First-principles data

1. HfO₇Si₂Sn (C2), F-on-O substitution, Wyck. 4c, x/a = 0.14, y/b = 0.19, z/c = 0.26: r2SCAN with HSE06 band edges zero-phonon line for hole capture in charge state 0 2.68 eV, relaxation energy for hole capture in charge state 0 1.52 eV, average phonon energy for hole capture in charge state 0 36 meV, classical hole capture barrier from the configuration coordinate diagram (initial charge 0) 0.22 eV, free-to-bound emission peak (radiative hole capture, initial q = 0) 1.16 eV, photoluminescence linewidth at room temperature for recombination of a valence-band hole with the defect in charge state 0 0.71 eV
2. BaP₁₀Si₇ (P1), vacant Si site, site at 0.49 0.64 0.52, multiplicity 1, Wyckoff letter a: hybrid DFT (HSE06) (remark: further charges may be stable) (2+/0) thermodynamic transition level above the valence band edge 0.07 eV, (2+/0) thermodynamic transition level below the conduction band edge 1.31 eV, (0/2-) thermodynamic transition level above the valence band edge 1.12 eV, (0/2-) thermodynamic transition level below the conduction band edge 0.26 eV
3. CuMg₄O₅ (C2/m), (601̄) surface, CuMg₄O₅ termination above CuMg₄O₅, from the bulk band edges: DFT (r2SCAN) electron affinity (EA) 2.96 eV
4. NaPb₃ (Pm3̄m), (100) surface, NaPb termination above 2 Pb: DFT (r2SCAN) work function 3.08 eV
5. bcc tantalum metal, vacancy-mediated Nb diffusion on the Ta sublattice: DFT (r2SCAN) migration barrier for 3D percolation 0.80 eV, highest transition-state energy among solute hops 0.63 eV, Ea for diffusion 3.86 eV, single-vacancy formation energy 3.05 eV, binding energy of the solute-vacancy pair (positive when bound) -0.01 eV; vs lab value: Ta (phase not stated): activation energy of diffusion = 4.28 eV (for Nb, 1194 to 2757 K, tracer)
6. Ag₂GeHgS₄ (Pc), Li-on-Hg substitution, in the growth environment that most promotes this defect: r2SCAN with HSE06 band edges (remark: further charges may be stable) formation energy for EF in the middle of the band gap 0.06 eV
7. N₁₂P₆SZn₄ (I4̄3m), F-on-S substitution: DD-RSH-CAM (remark: further charges may be stable) (+/-) thermodynamic transition level above the valence band edge 4.38 eV, (+/-) thermodynamic transition level below the conduction band edge 2.46 eV, (-/3-) thermodynamic transition level above the valence band edge 6.09 eV, (-/3-) thermodynamic transition level below the conduction band edge 0.76 eV
8. O₈TiZr₃ (I4̄2m): r2SCAN with HSE06 band edges (remark: only lower bounds) n-type pinning energy below the conduction band minimum 0.64 eV
9. silver diphosphide (AgP₂) (P2₁/c), (001) surface, P termination above Ag, from the bulk band edges: hybrid DFT (HSE06) valence band maximum below the vacuum level 4.99 eV
10. GeSc₂Te₄ (C2/m), Sc interstitial: r2SCAN+rVV10 with HSE06 band edges (remark: further charges may be stable) photoluminescence linewidth at room temperature for recombination of a valence-band hole with the defect in charge state +2 0.20 eV
11. PtS₃Se₂Y₆ (C2/m), (001) surface, a half-occupied layer of S termination above Y and Se: DFT (r2SCAN) surface energy σ 1.12 J/m2
12. AlCu₂InS₄ (I4̄2m), Mg-on-In substitution: r2SCAN with HSE06 band edges (0/-) thermodynamic transition level above the valence band edge 0.14 eV, (0/-) thermodynamic transition level below the conduction band edge 1.62 eV